formula  symmetry  system  theory  remark  result
β-Si<sub>3</sub>N<sub>4</sub>(10-10) terminated by 4.5 NH<sub>2</sub> and 4.5 NH per nm², after substitution of 4.5 NH<sub>2</sub> per nm² by Cl  -  1.32 nm² cell  r2SCAN+rVV10  from a provisional projection  average ICOHP of the Cl-Si bonds for added Cl coordinated to 1 Si -7.53 eV; ICOBI_avg (Cl–Si) for added Cl with 1 Cl–Si bonds 0.85
Si  -  W<sub>Si</sub>, charge -1, spin 1/2, about D2d symmetry, nucleus: Si with 4 Si at 2.36 Å, 6.66 Å from the atom with the most spin, mean of 8 alike  HSE  -  spin-up minus spin-down electron count in the atom's Voronoi cell 0.000 electrons
wurtzite-structured Al<sub>0.86</sub>B<sub>0.14</sub>N(0001) thin film with ruthenium (0001) top and bottom electrodes shorted together  -  8 cation planes thick, ordered alloy with zigzag chains of the rarer cation, hcp Ru strained to fit the film, single domain  HSE06 band edges on the r2SCAN+rVV10 line-up  this method missed its lab check; an interface reacted  Φ<sub>n</sub> (P pointing away from the interface) 3.04 eV; φ<sub>Bn</sub> at the interface where P points from the film into the electrode 3.68 eV; depth of the valence-band maximum below the electrode Fermi level (P away from the interface) 2.91 eV; p-type SBH (polarization into the interface) 2.26 eV
bare InP (110) surface  -  reaction Si2H6(g) → SiH3* + SiH3* (dissociative adsorption; SiH3 goes to the In atom and SiH3 to the P atom) at two top atoms that face each other across a trough (bare In and bare P), 1.47 nm² cell  r2SCAN+rVV10  -  ΔZPE‡ relative to the adsorbed pre-reaction complex 0.00 eV; vibrational zero-point contribution to the saddle-point energy relative to the reactants at infinite separation 0.02 eV; ZPE(adsorbed pre-reaction complex) − ZPE(separated reactants) 0.02 eV; ZPE contribution to the product energy relative to the separated reactants 0.03 eV
normal spinel MgAl<sub>2</sub>O<sub>4</sub>  -  Si<sub>i</sub>  r²SCAN  -  Bader charge on Si for defect charge state q = +2 1.76 e; Bader charge on Si for defect charge state q = 0 0.10 e; Bader charge on Si for defect charge state q = -1 -0.54 e; Bader charge on Si for defect charge state q = -2 -1.33 e
m-ZrO<sub>2</sub>  -  Ga<sub>Zr</sub>–C<sub>O</sub> complex, charge 0, spin 1/2, on the O site with 3 Zr at a mean 2.09 Å, about C1 symmetry, nucleus: O with 4 Zr at 2.13 to 2.36 Å, 2.81 Å from the atom with the most spin  PBEsol on HSE06 geometries  this charge is never the stable one  ¹⁷O Fermi contact term -8.95 MHz; ¹⁷O dipolar hyperfine coupling T (A∥ = a<sub>iso</sub> + 2T) -2.70 MHz; ¹⁷O quadrupole coupling constant -1.09 MHz; spin-up minus spin-down electron count in the atom's Voronoi cell 0.021 electrons
F-bearing amorphous Al<sub>2</sub>O<sub>3</sub>, rearranged  -  recoil ejection of AlF2 from the surface, kick along the outward normal to the group AlF2 as a whole with ligands that it shared with its neighbours, which has 4 Al-O and 2 F-Al bonds to the surface and whose Al lies 2.99 Å below the highest atom, 1.11 nm² cell at 0 K  r²SCAN  a learned potential made the glass  mean d_Al-O to the surface prior to the kick 1.92 angstrom; mean d_F-Al to the surface prior to the kick 1.83 angstrom; mean r(Al-F) in the group before the kick 1.88 angstrom; total Bader charge of the group before recoil 0.77 e; Bader effective charge of the struck aluminum atom before momentum transfer 2.53 e; average net atomic charge (Bader) per Al atom bonded to it before the recoil is applied 2.50 e
MgZn<sub>3</sub>Se<sub>4</sub>  P-43m  N<sub>Se</sub>, an ordered alloy  DD-RSH-CAM  a lower state may be missing; this method missed its lab check on levels  E<sub>ZPL</sub> (electron capture, initial charge 0) 2.73 eV; relaxation energy for electron capture in charge state 0 2.11 eV; average vibrational quantum for electron capture by a centre of charge 0 15 meV; lower limit of the Huang-Rhys parameter for electron capture at q = 0 136.4; classical electron capture barrier ΔE<sub>b</sub> (initial charge 0) 0.05 eV
Ta  P4<sub>2</sub>/mnm  S interstitial migration  r²SCAN  not checked against measurements  [001] migration barrier ΔE<sub>mig</sub> without zero-point vibrational energy (ZPVE) 1.05 eV; energy barrier to diffusion along [001] with zero-point correction 1.03 eV
a-In-Zn-O (cation ratio In:Zn = 1:5)  -  O atom (bonded to 4 Zn; 3.47 Å from the defect) at interstitial H (charge -1; as H on metal; nearest metals Zn at 1.7 Å, Zn at 1.7 Å, Zn at 1.9 Å, Zn at 3.1 Å and Zn at 3.2 Å)  r²SCAN  not checked against measurements; a learned potential made the glass; usually not the lowest form at this charge; without the cell's charged background, about 0.2 eV higher per unit of positive charge; with the core hole its sign may differ  ΔE<sub>B</sub>(O 1s, initial state) with respect to the pristine-film O average -0.23 eV; O 1s BE shift (initial state only, same atom, defective minus pristine) -0.39 eV
Hf<sub>0.5</sub>Zr<sub>0.5</sub>O<sub>2</sub>:Gd (12.5 cat%) in the monoclinic P21/c phase with compensating V_O on 3.12% of sites  -  clamped to the polar phase's (001) plane at +2% biaxial strain, in its own lowest orientation, one quasi-random Hf14Zr14Gd4O62 cell  HSE06 on r2SCAN+rVV10 geometries  not checked against measurements; 4f levels left out  shift of the highest occupied level from its position in the polar Pca2_1 film, using anion alignment 0.01 eV; ΔE<sub>C</sub> relative to the polar Pca21 film (aligned at the anions) -0.01 eV
a-In-Zn-O (cation ratio In:Zn = 5:1)  -  O atom (bonded to 3 In; to 4 In without the defect; 3.72 Å from the defect) at interstitial H (charge -1; as a hydroxyl; nearest metals In at 2.4 Å, In at 2.7 Å, In at 2.8 Å, In at 2.8 Å and Zn at 3.2 Å)  r²SCAN  such values missed their lab check; a learned potential made the glass; it may ionize in a larger cell; metals trap two of the electrons, and in HSE06 such forms are almost never as stable as charge +1; includes a lasting rearrangement of the glass  C_Q (e²qQ/h) of ¹⁷O 4.56 MHz; η (EFG) 0.48
2H-MoS<sub>2</sub>  -  V<sub>S</sub>–N<sub>S</sub> complex, 2H polytype, at the measured lattice, charge 0, Cs but nearly C3v symmetry, local vibrational mode: the 3rd highest of 3  GGA-PBEsol  may lie within the host's longitudinal optical band  ω<sub>harm</sub> 491 cm^-1
monoclinic (P21/c) Hf0.5Zr0.5O2 with C on 1.56% of the anion sites and compensating vacancies on 1.56% of the O sites  -  stress-free, one quasi-random Hf16Zr16CO62 cell  r²SCAN  not checked against measurements  shortest lattice parameter of the pseudocubic cell 5.143 angstrom; second-longest pseudocubic lattice parameter 5.202 angstrom; length of the longest pseudocubic cell edge 5.326 angstrom
a-InGaZnO (In:Ga:Zn = 1:2:1)  -  O atom (bonded to 2 Ga and 1 Zn; 3.90 Å from the defect) at an O vacancy holding two H (charge +2; as one H on metal and a hydroxyl; the missing O was bonded to 2 In, 1 Ga and 1 Zn; nearest metals Zn at 2.0 Å, In at 2.2 Å, In at 2.3 Å, Ga at 2.5 Å and In at 3.4 Å)  r²SCAN  such values missed their lab check; a learned potential made the glass  C_Q (e²qQ/h) of ¹⁷O 4.95 MHz; η (EFG) 0.35
the reaction HCOOH* → HCOO* + H* on Mo(321) precovered with 5.4 I per nm²  -  1.11 nm² cell  optB88-vdW//rev-vdW-DF2  not checked against measurements; the layer rearranges into a higher form than its reference, and a lower one may exist  energy change of the surface reaction, each species adsorbed on its own -1.22 eV
reaction Ti(cyclo[CCHCHCHCH])Cl3* → TiCl3* + cyclo[CCHCHCHCH]* on Si-terminated C49-TiSi2(021) (axes a < c < b)  -  -  harmonic transition-state theory on optB88-vdW//rev-vdW-DF2  the same calculation in rev-vdW-DF2 missed its lab check on barriers; the saddle has no imaginary mode on a rigid slab; a much lower path may exist; DFT didn't follow the whole path  base-10 logarithm of the forward reaction rate constant in s⁻¹ at 200 °C 0.9; base-10 logarithm of the forward reaction rate constant in s⁻¹ at 300 °C 3.0; base-10 logarithm of the forward reaction rate constant in s⁻¹ at 400 °C 4.5
reaction Ru(tmm)(CO)3* → Ru(tmm)(CO)2* + CO* on Al-terminated RuAl(100) precovered with 14.9 Al per nm²  -  1.61 nm² cell, tmm: trimethylenemethane  harmonic transition-state theory on RPBE//rev-vdW-DF2  the surface itself rearranges; an adsorbed state may be short-lived; the saddle has no imaginary mode on a rigid slab; the layer is metastable; may be too fast, as any rise to the separated fragments isn't counted; the reactant is unbound in this method, so this means little  base-10 logarithm of the forward reaction rate constant in s⁻¹ at 200 °C 13.0; base-10 logarithm of the forward reaction rate constant in s⁻¹ at 300 °C 13.1; base-10 logarithm of the forward reaction rate constant in s⁻¹ at 400 °C 13.1
gaseous Hf(NEtMe)3  -  name: tris(ethylmethylamido)hafnium  G0W0@ωB97X-D3(BJ)//ωB97X-D3(BJ)  not checked against measurements  electron binding energy of occupied level 1, numbered downward from the highest with degenerate levels taken together 5.4 eV; electron binding energy of occupied level 2, numbered downward from the highest with degenerate levels taken together 7.9 eV; electron binding energy of occupied level 3, numbered downward from the highest with degenerate levels taken together 8.3 eV; electron binding energy of occupied level 4, numbered downward from the highest with degenerate levels taken together 10.8 eV; electron binding energy of occupied level 5, numbered downward from the highest with degenerate levels taken together 11.2 eV; electron binding energy of occupied level 6, numbered downward from the highest with degenerate levels taken together 12.4 eV
W substituting for Al at the Σ5 (310)[001] symmetric tilt grain boundary in θ-CuAl<sub>2</sub>  -  one solute atom per 0.91 nm²  GGA-PBEsol  not checked against measurements  change in Griffith work of interfacial separation per solute atom (Rice-Wang, negative if embrittling), solute kept at the site where cleavage finds it 1.05 eV
hexagonal La<sub>2</sub>O<sub>3</sub>  -  Sb<sub>La</sub>, charge -1, spin 1/2, about Cs symmetry, nucleus: O with 5 La at 2.43 to 2.82 Å, 2.8 Å from the atom with the most spin  PBEsol on HSE06 geometries  this charge is never the stable one  ¹⁷O Fermi contact term -15.9 MHz; ¹⁷O dipolar hyperfine coupling T (A∥ = a<sub>iso</sub> + 2T) -6.77 MHz; spin-up minus spin-down electron count in the atom's Voronoi cell 0.064 electrons
gallium vacancy near the interface of Al<sub>2</sub>O<sub>3</sub> with the (110) surface of In<sub>0.5</sub>Ga<sub>0.5</sub>As  -  1.0 Å into the In0.5Ga0.5As from interface 1, the upper (110) face of In0.5Ga0.5As against Al2O3, at a site bonded to 3 As + 1 O  HSE  one site in one model  spin-only total magnetic moment of the supercell, charge state -3 0.00 μ_B; shortest O–As separation across the vacancy, charge state -3 3.12 angstrom
aqueous-phase [Sr(C<sub>3</sub>H<sub>2</sub>O<sub>4</sub>)(H<sub>2</sub>O)<sub>7</sub>]  -  square antiprismatic, singlet, ligand bound by 1 carboxyl O; ligand, in any protonation state: malonate  ωB97M-V/SMD//B3LYP-D4 with no outer waters  -  IAO partial charge of Sr 1.78 e; malonate group charge from IAO analysis -1.72 e; mean IAO charge of the aqua ligands -0.01 e; IAO partial charge of the most positively charged hydrogen atom 0.423 e
amorphous-phase Ga<sub>2</sub>O<sub>3</sub>  -  O atom (bonded to 3 Ga; 2.77 Å from the defect) (the lower in coupling of 2 such) at interstitial H (charge -1; as H on metal; nearest metals Ga at 1.6 Å, Ga at 2.5 Å, Ga at 3.0 Å, Ga at 3.2 Å and Ga at 3.3 Å)  LAK on r2SCAN geometries  such values missed their lab check; a learned potential made the glass; usually not the lowest form at this charge; includes a lasting rearrangement of the glass  C_Q (e²qQ/h) of ¹⁷O 5.98 MHz
TaN  Fm-3m  free-standing 0.66 nm thick (100) film, 3 atomic layers  r²SCAN  not checked against measurements  formation energy per atom relative to the parent bulk crystal at 0 K 0.290 eV/atom; surface excess energy based on nominal area at 0 K 1.44 J m⁻²
amorphous In-Ga-Zn oxide (In:Ga:Zn = 3:2:1)  -  Zn atom (bonded to 4 O; 3.06 Å from the defect) at an O vacancy (charge 0; the missing O was bonded to 1 In, 2 Ga and 1 Zn; nearest metals In at 1.6 Å, Ga at 1.6 Å, Ga at 2.7 Å, Zn at 3.1 Å and Ga at 3.2 Å)  LAK on r2SCAN geometries  such values missed their lab check; a learned potential made the glass; the structure isn't a minimum in HSE06  nuclear quadrupole coupling constant C_Q of ⁶⁷Zn 39.1 MHz
[Ru(HSO<sub>4</sub>)(H<sub>2</sub>O)<sub>5</sub>]⁺ dissolved in water  -  octahedral, singlet, ligand bound by 1 sulfuryl O, protonated at sulfuryl O; ligand, in any protonation state: sulfate  ωB97M-V/SMD//B3LYP-D4 with 12 explicit outer waters  -  sum of IAO charges on the outer-shell water molecules 0.60 e
Ti(0001) with 3.4×10¹⁴ cm⁻² F adsorbed on the terrace  -  etch step *TiF + *F → TiF2(g) (the Ti is an adatom, and takes F from the terrace), 1.19 nm² cell  r2SCAN+rVV10  not checked against measurements; r2SCAN+rVV10's magnetism here may be an artefact  activation barrier 0.64 eV; reverse activation barrier relative to the adsorbed products 0.40 eV
C-type Y<sub>2</sub>O<sub>3</sub>  -  O<sub>i</sub>, net spin 0 μB at charge +2 and 1 μB at charge +1  HSE  -  mass-weighted structural difference ΔQ = (Σ m<sub>i</sub> ΔR_i²)^½ between charge states +2 and +1 7.31 amu^½ Å; maximum atomic displacement between charge states +2 and +1 1.17 angstrom
nitrided SiO<sub>2</sub> on Si<sub>0.75</sub>Ge<sub>0.25</sub>(110) pseudomorphically strained to Si  -  Si atom (bonded to 1 O at 1.64 Å and 3 Si at 2.35 to 2.37 Å; bonded to the added O; 1.1 Å into the Si0.75Ge0.25 from the interface) at an N dangling bond (backed by two Si) with O in place of the N (charge 0; 0.1 Å into the amorphous SiO2 from the interface) in a stack  HSE06 ΔSCF  atoms' shifts narrowly missed their lab check; one small model of the interface; the frozen core made Si's shifts 12% too large in test molecules  Si 2p chemical shift relative to the same atom in the absence of the defect 0.46 eV
HfO2/SiO2 on Si0.5Ge0.5(001) strained to Si  -  added F atom (bonded to 1 Si at 1.60 Å; 0.4 Å into the amorphous SiO2 from the Si0.5Ge0.5/SiO2 interface at the channel's upper face) at a Si dangling bond (backed by one Ge, one O and one Si) with added F (charge 0; 0.2 Å into the Si0.5Ge0.5 from the Si0.5Ge0.5/SiO2 interface at the channel's upper face) in a stack  r2SCAN ΔSCF on HSE06 geometries  atoms' shifts narrowly missed their lab check; one small model of the interface; the alloy is an ordered stand-in  F 1s line position on the binding-energy scale (Si<sub>0.5</sub>Ge<sub>0.5</sub> VBM at zero, calibrated to one measured line) 685.99 eV
a-InGaZnO (In:Ga:Zn = 4:1:1)  -  In atom (bonded to 5 O at 2.05 to 2.19 Å) (the higher in coupling of 2 such), defect-free, quenched sample 5  r²SCAN  such values missed their lab check, which had only other elements; a learned potential made the glass  ¹¹⁵In quadrupolar coupling constant C_Q 248 MHz; η (EFG) 0.11